Simulation summary

With r2SCAN+SOC, we obtain for electrons in the conduction band of Pd3 S1 (space group Cmcm, no. 63) (remark: The undoped crystal's own electrons and holes change the coefficient by 10 μV/K or more up to 10²¹ per cm³ at 300 K, up to 10²¹ at 600 K and up to 10²¹ at 900 K, and the second set's often at heavier doping and lower temperature too. Those values, of which some even have their sign reversed, hang on the overlap, and on giving electrons and holes the same relaxation time. r2SCAN can close a real gap. HSE06 gives these bands no gap) a highest power factor over relaxation time (300 K) of 3.9 ×10¹⁰ W/(m K² s), a highest power factor over relaxation time (600 K) of 6.5 ×10¹⁰ W/(m K² s) and a highest power factor over relaxation time (900 K) of 8.7 ×10¹⁰ W/(m K² s). Calculations on Bi1 O2 Rb1 (space group C2/c, no. 15) with DFT-r2SCAN yield an isochoric specific heat at 298 K of 0.268 J/(g K). With DFT-HSE06, we obtain for Ag2 F6 Ni1 Sr1 (space group P2$_1$/c, no. 14) an electronic permittivity of 2.52, a refractive index of 1.59, a birefringence of 0.012, a reflectance below the gap of 0.052 and an electronic polarisability of 11.6 Å³ per formula unit. With r2SCAN+U, we obtain for Mo2 O16 P4 Sr1 (space group P2$_1$/c, no. 14) (temp. 300 K) a cubic forces at classical thermal displacements percent of harmonic of 13, a four phonon percent of heat carrying phonons scattering of 26 and a tunnelling percent of conductivity of 26. Calculations on Cu1 O8 S2 Zn1 (space group P2$_1$/c, no. 14) (temp. 300 K) with DFT-r2SCAN yield a frequency below which heat is carried (50%) of 59 cm-1 and a frequency below which heat is carried (90%) of 185 cm-1. Calculations on Ba3 Ca1 Ir2 O9 (space group P$\bar{3}$m1, no. 164) with DFT-r2SCAN (remark: without LO-TO splitting) yield a highest zone-center phonon frequency of 772 cm-1. Calculations on hexagonal ZrPt$_3$ with r2SCAN+SOC (remark: The undoped crystal's own electrons and holes change the coefficient by 10 μV/K or more up to 10²⁰ per cm³ at 300 K, up to 10²¹ at 600 K and up to 10²¹ at 900 K, and the second set's often at heavier doping and lower temperature too. Those values, of which some even have their sign reversed, hang on the overlap, and on giving electrons and holes the same relaxation time. HSE06 gives these bands no gap) yield a undoped Seebeck coefficient with scattering by density of states (300 K) of 13 μV/K, a undoped Seebeck coefficient with scattering by density of states (600 K) of 20 μV/K and a undoped Seebeck coefficient with scattering by density of states (900 K) of 18 μV/K. With DFT-r2SCAN, we obtain for Br2 Na4 O1 (space group I4/mmm, no. 139) (remark: without LO-TO splitting) a highest zone-center phonon frequency of 413 cm-1.